Calculated properties

Na$_3$La$_2$CeTe$_6$ (space group C2/m, #12) | r2SCAN+rVV10 | m*$_{DOS}$ (electrons) 9.3 m_0 | conduction band effective density of states N$_c$ at room temperature 7.1e+20 cm⁻³ | energy separation to the next conduction band of the same spin 0.00 eV | hole DOS mass m$_{dh}$ 20 m_0 | valence band effective density of states N$_v$ at room temperature 2.2e+21 cm⁻³ | E(VB) − E(VB−1) in the spin channel of the valence-band maximum 0.78 eV